With PET-OMat-S (machine-learned potential), we obtain for NaAlSnTe$_{2}$Se$_{2}$ (space group C2, no. 5) a bulk modulus B$_{0}$ of 14 GPa.
Calculations on Sc$_{3}$GaAlN$_{5}$ (space group R3m, no. 160) with PET-OMat-S (machine-learned potential) yield a bulk modulus B$_{0}$ of 146 GPa.
Calculations on Ni$_{5}$PdSn$_{2}$ (space group I4/mmm, no. 139) with PET-OMAD-S (machine-learned potential) yield a bulk modulus B$_{0}$ of 179 GPa.
With PBEsol, we obtain for V$_{2}$Zn$_{5}$Pt (space group C222, no. 21) a bulk modulus B$_{0}$ of 129 GPa.
Calculations on YZn3Cu2 (space group Cmmm) with HSE06 yield a bulk modulus B$_{0}$ of 88 GPa.
Calculations on Zr$_{2}$InN (space group R3m, no. 160) with MACE-MPA-0 (machine-learned potential) yield a bulk modulus B$_{0}$ of 144 GPa.
With HSE06, we obtain for ordered Hf$_{0.5}$Ti$_{0.5}$B$_{2}$ (space group Pmmm, no. 47) a bulk modulus B$_{0}$ of 264 GPa.
With SevenNet-0 (machine-learned potential), we obtain for Zr$_{3}$Rh (space group Pm$\bar{3}$n, no. 223) a bulk modulus B$_{0}$ of 119 GPa.
Calculations on ScZr$_{2}$N$_{3}$ (space group P$\bar{3}$m1, no. 164) with r²SCAN yield a bulk modulus B$_{0}$ of 245 GPa.
With PBEsol, we obtain for V$_{2}$Os (space group P$\bar{3}$m1, no. 164) a bulk modulus B$_{0}$ of 285 GPa.
With PET-OMAD-S (machine-learned potential), we obtain for CaSn$_{3}$Se$_{4}$ (space group Pm$\bar{3}$m, no. 221) a bulk modulus B$_{0}$ of 54 GPa.
Calculations on ZrTi2S3Se3 (space group P3m1) with rVV10 yield a bulk modulus B$_{0}$ of 38 GPa.
Calculations on Cd$_{3}$HgSe$_{2}$Te$_{2}$ (space group P3m1, no. 156) with Stillinger-Weber (force field) yield a bulk modulus B$_{0}$ of 47 GPa.
With PBEsol, we obtain for Zr$_{2}$Ta$_{2}$SiGe (space group Imma, no. 74) a bulk modulus B$_{0}$ of 166 GPa.
With PBEsol, we obtain for ScAsSSe$_{3}$ (space group P1, no. 1) a bulk modulus B$_{0}$ of 24 GPa.
With PET-OMat-S (machine-learned potential), we obtain for BeZnGe$_{2}$As$_{4}$ (space group I$\bar{4}$2m, no. 121) a bulk modulus B$_{0}$ of 63 GPa.
With PET-OMAD-S (machine-learned potential), we obtain for MgNiAl$_{2}$ (space group Cmcm, no. 63) a bulk modulus B$_{0}$ of 86 GPa.
Calculations on NbW$_{4}$Mo (space group P3m1, no. 156) with PET-OMat-S (machine-learned potential) yield a bulk modulus B$_{0}$ of 268 GPa.
Calculations on TiCu2Ga (space group F-43m) with SevenNet-0 (machine-learned potential) yield a bulk modulus B$_{0}$ of 133 GPa.
Calculations on W$_{8}$Al$_{3}$B (space group P422, no. 89) with PET-OMat-S (machine-learned potential) yield a bulk modulus B$_{0}$ of 235 GPa.
With PBEsol, we obtain for Sc$_{2}$TiB$_{6}$ (space group P6/mmm, no. 191) a bulk modulus B$_{0}$ of 220 GPa.
Calculations on La2Si2Te (space group R-3m) with PBEsol yield a bulk modulus B$_{0}$ of 72 GPa.
Calculations on SrSn$_{3}$Se$_{4}$ (space group Pm$\bar{3}$m, no. 221) with PBEsol yield a bulk modulus B$_{0}$ of 54 GPa.
With HSE06, we obtain for ordered TiSi$_{0.5}$Ge$_{0.5}$ (space group Pmmm, no. 47) a bulk modulus B$_{0}$ of 126 GPa.